DFT results

Crystal; Symmetry; System; Method; Result; experimental value
TlTaOCl4; C2; -; r²SCAN+rVV10; "density 5.45 g/cm³; energy above competing phases -10 meV/atom; cohesive energy 4.55 eV/atom"; -
NiSeS; Pc; -; r²SCAN+rVV10; volume 17.6 Å³/atom; -
Ta2AlC MAX phase; P63/mmc; no spin; r²SCAN; "density 11.67 g/cm³; cohesive energy 7.37 eV/atom; states at Fermi level 0.31 per eV per atom"; Ta2AlC (P63/mmc): density 11.46 g/cm³
BiI3-type VBr3; -; kelvin: 600; PBEsol+DMFT on the frontier bands at 600 K, paramagnetic; "paramagnet's gap by DMFT on the frontier bands 1.7 eV; paramagnet's lasting local moment along one axis by DMFT on the frontier bands 2 μB; instantaneous local moment along one axis by DMFT on the frontier bands 2 μB"; -
Ir2Sb; Fm-3m; -; GGA-PBE; volume 18.6 Å³/atom; -
Pb2CdI6; P-3m1; -; r²SCAN+rVV10; "density 5.96 g/cm³; energy above competing phases 12 meV/atom; cohesive energy 2.52 eV/atom"; -
Cs2SnSb2; Ibam; -; r²SCAN+rVV10; energy of formation -0.52 eV/atom; -
AlB2-type TiB2; P6/mmm; -; r²SCAN; "shear modulus 266 GPa; Young's modulus 596 GPa"; shear modulus 241 GPa (ceramic, ultrasonic velocity), Young's modulus 540 GPa (C32 hexagonal)